Calculated properties

breakdown of CHCHO already adsorbed on ruthenium (10-15) into HCO* and CH* | RPBE//rev-vdW-DF2 (remark: not checked against measurements) | ΔE of reaction with adsorbates at infinite separation: -0.34 eV